With HSE06 ΔSCF on r2SCAN+rVV10 geometries, we obtain for a surface Hf atom (bonded to 6 O; 0.8 Å below the adsorbate-free surface's top heavy atom) beside intact adsorbed RuCp2 on bare, unpassivated (001) surface of the monoclinic polymorph of HfO₂ (adsorbate coverage of 0.95 per nm²) (remark: its lab check passed, but had no case like this; the surface is metastable, as it has a lower form; its calibration, in a metal, may not carry over; a bond of the surface opens; less sure for a transition metal in a compound) a BE(Hf 4f7/2) relative to E_vac of the surface prior to adsorption (single-line experimental calibration) of 21.86 eV.